DFT results

the monoclinic Zr₂SeS₃(201) surface [#12] (terminated by S over S, Zr, S and Zr) was studied in r²SCAN+rVV10, where its average surface stress (f_xx + f_yy)/2 (positive in tension) equals 0.2 N/m.
Within r²SCAN+rVV10, the orthorhombic Sc₃Sb₂Te(011) surface [#71] (terminated by a half layer of Te over Sc) is found to have an average surface stress (f_xx + f_yy)/2 (positive in tension) of 0.2 N/m.
orthorhombic MgCrO₄ [#63] was studied in r2SCAN, where its closest Cr–O contact distance equals 1.61 Å and its closest Mg–O contact distance equals 2.07 Å.
Within r²SCAN+rVV10 with HSE06 band edges, Te vacancy in Cd3TeS2 [Fdd2] (in the growth that favours it most) (remark: further charges may be stable) is found to have a formation energy with the Fermi level at midgap of 1.35 eV.
Within r²SCAN with HSE06 band edges, Al on Be's site in Zn4BeS5 [I-4m2] (in the growth that favours it most) (remark: further charges may be stable) is found to have a formation energy with the Fermi level at midgap of -0.22 eV.
the tetragonal Ba₃V₂O₇(001) surface [#139] (terminated by BaO over VO₂) was studied in r²SCAN+U (remark: The ionisation energy lies outside the usual range, so it may be wrong), where its average surface stress (f_xx + f_yy)/2 (positive in tension) equals 0.8 N/m.
Within r²SCAN with HSE06 band edges, a F dopant on a S site (F_S) in arsenopyrite-type RuSbS (at the chemical potential limit most favorable to the defect) is found to have a formation energy with the Fermi level at midgap of 2.08 eV.
Within r2SCAN, the monoclinic La₃Co₂Ga₃(001) surface [#12] (terminated by a half layer of Ga over La) is found to have a surface relaxation Δz of the outer Ga atoms (relative to the slab center, outward positive) of -0.20 Å.